non-crystalline InGaZnO4 formed by cooling at 270 kelvin per picosecond, O atom (bonded to 2 In and 1 Ga at 1.84 to 2.20 Å), defect-free, melt-quenched sample 1 by DFT-r2SCAN (remark: such values missed their lab check; a learned potential made the glass; the sign means little, as η is near 1) => nuclear quadrupole coupling constant C_Q of ¹⁷O 5.85 MHz, electric field gradient asymmetry parameter 0.91